Simulation summary

| Formula | Space group | System | Method | Remark | Result |
|---|---|---|---|---|---|
| Pb4SeTe3 | P4/mmm | - | GGA-PBEsol | without LO-TO splitting | highest zone-center phonon 113 cm⁻¹ |
| monoclinic scandium tantalate | C2/c, monoclinic | - | HSE | - | calculated band gap 5.48 eV |
| monoclinic BiSb3Se6 | Pm, monoclinic | - | r2SCAN+D3(BJ) | without LO-TO splitting | highest zone-center phonon 206 cm⁻¹ |
| rhombohedral ordered Ba2AsBr0.5I0.5 | R-3m, rhombohedral | - | r²SCAN | - | static dielectric constant 12.6 |
| VH4O2BrCl | Cm | - | GGA-PBEsol | not the ground state | formation energy -1.09 eV per atom |
| monoclinic AsTe2 | C2/m, monoclinic | - | r²SCAN | - | lattice constant a 15.11 Å; lattice constant b 4.019 Å; lattice constant c 6.267 Å; density 6.143 g/cm³; mean distance to the nearest neighbour 2.693 Å; β of the conventional cell 110.3 ° |
| orthorhombic CRu2 | Pnnm, orthorhombic | in the Co2C lattice | MACE-MPA-0 (machine-learned potential) | without LO-TO splitting | highest zone-center phonon 956 cm⁻¹ |
| tetragonal ordered KAl0.5Ga0.5Te2 | I-42m, tetragonal | - | DFT-LDA | - | lowest optical phonon at the zone centre (negative if imaginary) 63.28 cm⁻¹ |
| SrHg3Ga | I4mm | - | r²SCAN | without LO-TO splitting | highest zone-center phonon 172 cm⁻¹ |
| CsCl-type YZn | - | - | DFT-LDA | - | density of states within about 0.2 eV of the Fermi level 1.184 states/eV per atom; mean Fermi velocity 2.725 10⁵ m/s |
| rhombohedral yttrium chromite | R-3c, rhombohedral | in the LaCrO3 lattice | HSE | - | magnetic moment 0.60 μB per atom |
| orthorhombic ordered In0.8Ga0.2As0.2Sb0.8 | Imm2, orthorhombic | (001) in-plane biaxial strain of -2.4% | PET-OMat-S (machine-learned potential) | - | energy relative to the unstrained cell 7.076 meV/atom; mean in-plane stress, positive in tension -1.422 GPa |
| tetragonal AgTaZn2 | P4mm, tetragonal | - | HSE | - | lowest optical phonon at the zone centre (negative if imaginary) 94.15 cm⁻¹ |
| γ-iron disilicide | - | - | HSE | - | density of states within about 0.2 eV of the Fermi level 0.687 states/eV per atom; mean Fermi velocity 5.372 10⁵ m/s |
| tetragonal ordered In0.5Ga0.5Sb0.5P0.5 | P4/nmm, tetragonal | in the InGaSbAs lattice | r2SCAN+SOC | doubtful | density of states within about 0.2 eV of the Fermi level 0.343 states/eV per atom |
| orthorhombic CGe2PbSi2 | Imm2, orthorhombic | - | r²SCAN | - | calculated band gap 0.00 eV |
| In5AlN3P3 | P3m1 | - | MS-B86bl | - | formation energy 0.02 eV per atom |
| tetragonal HfN3NbTi | I4mm, tetragonal | at a pressure of 3 GPa | r²SCAN | - | volume 10.7 Å³ per atom |
| rhombohedral Cu3Mg2Sc2 | R-3m, rhombohedral | - | HSE | - | calculated band gap 0.00 eV |
| monoclinic Ag2S2SeSiTeZn | Cm, monoclinic | - | r2SCAN+SOC | - | volume 23.7 Å³ per atom |
| tetragonal O2SbY2 | I4/mmm, tetragonal | in the Y2BiO2 lattice | MACE-MPA-0 (machine-learned potential) | - | lowest optical phonon at the zone centre (negative if imaginary) 50.01 cm⁻¹ |
| CaFeOS | Cmc21 | - | r2SCAN0 | - | largest spin moment on one atom 3.334 μB |
| SrGaTaS5 | C2/c | - | GGA-PBEsol | doubtful: the gap is so narrow that the bands may be crossed or inverted | calculated smallest direct gap 0.130 eV |
| monoclinic AlIn2O6Sc | C2/m, monoclinic | - | DD-r2SCANH | - | calculated smallest direct gap 3.940 eV |
| orthorhombic F5Na2OP | Imm2, orthorhombic | - | PBEsol+U | without LO-TO splitting | highest zone-center phonon 1061 cm⁻¹ |
| monoclinic Hf2NZr | C2, monoclinic | - | HSE | - | density of states within about 0.4 eV of the Fermi level 0.308 states/eV per atom; energy of mixing from Hf3N and Zr3N in the P6322 structure -0.76 meV/atom |
| tetragonal Ag4CaPd2 | I4/mmm, tetragonal | - | GGA-PBEsol | - | calculated band gap 0.00 eV |
| cubic LaRu | Pm-3m, cubic | - | r2SCAN+SOC | - | density of states within about 0.2 eV of the Fermi level 0.681 states/eV per atom; Drude plasma energy (mean over directions) 6.241 eV; resistivity times mean free path, ρλ (mean over directions) 9.015 10⁻¹⁶ Ω m² |
| orthorhombic MoTi2 | Cmcm, orthorhombic | - | SCAN | - | density of states within about 0.2 eV of the Fermi level 1.207 states/eV per atom |
| monoclinic AsB2Ga4N4P | Cm, monoclinic | - | r²SCAN | - | calculated band gap 1.34 eV |
| In3GaAsSb3 | Pm | on the lattice of In3GaPSb3 | r²SCAN | - | calculated band gap 0.00 eV |
| Sr2YS3 | P-3m1 | - | r²SCAN | - | resistivity from phonons at 300 K (in the basal plane) 28.38 μΩ cm; resistivity from phonons at 300 K (along c) 139.6 μΩ cm; electron-phonon coupling constant λ 0.266; electrons' mean free path at 300 K 8.192 nm |